With r2SCAN with HSE06 band edges, we obtain for C on N's site in Mg2NF (space group I41/amd) (remark: further charges may be stable) a zero phonon line (electron capture at charge 0) of 1.81 eV, a relaxation energy (electron capture at charge 0) of 0.89 eV, a mean phonon energy (electron capture at charge 0) of 62 meV, a lower bound on the Huang Rhys factor (electron capture at charge 0) of 14.4, a classical barrier to nonradiative capture (electron capture at charge 0) of 0.24 eV and an emission peak if radiative (electron capture at charge 0) of 0.92 eV.